First-principles data

r²SCAN run on In2NbO3 (P21) finished: E_f = -1.92 eV/atom
r2SCAN+U run on trigonal W2Mn6O9 (P-31m) finished: density = 7.16 g/cc, decomposition energy (negative if stable) = 154 meV per atom
r2SCANh run on BiVO4 (Ama2) finished: theoretical band gap = 3.99 eV
PBEsol+DMFT at 600 K with J = 0.78 eV and a fixed double counting, paramagnetic run on tetragonal CoCrLuSi2 (P4/nmm), j: 0.78, double counting: fixed, bands: pbesol, kelvin: 600 finished: energy gap from paramagnetic DMFT = 0.0 eV, largest dynamically screened local magnetic moment along a single axis in the paramagnetic phase (DMFT) = 2.60 Bohr magnetons, largest DMFT instantaneous on-site magnetic moment (z component) = 3.15 Bohr magnetons
r²SCAN run on monoclinic Cu2Li2O3 (C2) finished: largest atomic magnetic moment = 0.60 Bohr magnetons, magnetization = 0.00 T, magnetic energy difference ΔE = E_other − EFM (lowest-energy other order) = -37 meV per magnetic atom
r2SCAN+rVV10 run on tetragonal GaAuHg2Te4 (I-42m) finished: K0 = 49 GPa
r2SCAN+rVV10 run on cubic ordered CdTe0.875Se0.125 (F-43m) finished: density = 5.75 g/cc, decomposition energy (negative if stable) = 7 meV per atom, cohesive energy (E_coh) = 2.46 eV/atom
r²SCAN run on rhombohedral NiCo3Mn3Hf(01-12) surface (R-3m) finished: surface energy per unit area = 2.55 J m⁻²
r²SCAN run on tetragonal Al3Co2FeMn (I4mm) finished: E(lowest collinear) − E(spin spiral) = 0.0 meV per magnetic atom, spin rotation per unit length along the spiral propagation direction = 0 ° per nm, canting angle from collinear alignment of the spin spiral's closest spins that rotate relative to each other = 0.00 deg
r2SCAN+U run on triclinic V2NiO5 (P-1) finished: magnetization M = 0.00 μ_B/atom
GGA-PBEsol run on tetragonal Al7PdCu6Se14 (P-4m2) finished: shear elastic modulus = 27 GPa, tensile modulus = 71 GPa
r²SCAN run on Zr4IrSi4 (C2/m) finished: E_f = -1.05 eV/atom
r²SCAN run on hexagonal Si2O3F2 (P6mm) finished: K0 = 45 GPa
r2SCAN+rVV10 run on triclinic WSb2Se5 (P1) finished: density = 6.54 g/cc, decomposition energy (negative if stable) = 51 meV per atom, cohesive energy (E_coh) = 3.80 eV/atom
r²SCAN run on hexagonal Mg3GeO5 (P63/mmc) finished: mean atomic volume = 10.1 Å3/atom
r²SCAN run on Zn2Ga2O5 (Pmc21) finished: magnetization M = 0.00 μ_B/atom
r²SCAN run on trigonal Pd5CaC3 (P-3) finished: E_f = -0.19 eV/atom
r²SCAN run on ScMn3Si (P4/nmm) finished: largest atomic magnetic moment = 3.71 Bohr magnetons, magnetization = 0.00 T, abs(P(EF)) = 0.00 %, magnetic energy difference ΔE = E_other − EFM (lowest-energy other order) = -199 meV per magnetic atom
GGA-PBEsol run on monoclinic CoMo(014) surface (P21/m) finished: work function = 4.84 eV
r²SCAN run on orthorhombic AlFeMn2 (Imm2) finished: magnetization M = 0.00 μ_B/atom
r2SCAN+rVV10 run on KNa3Cr4Te8 (R-3m) finished: shear elastic modulus = 27 GPa, tensile modulus = 68 GPa
r²SCAN run on hexagonal NiMnAs (P63mc) finished: magnetization M = 1.37 μ_B/atom
r²SCAN run on rhombohedral BeCuCo3Si3 (R3) finished: theoretical band gap = 0.00 eV
r2SCAN+rVV10 run on K5NaHg3PbSn2 (Ama2) finished: magnetization M = 0.00 μ_B/atom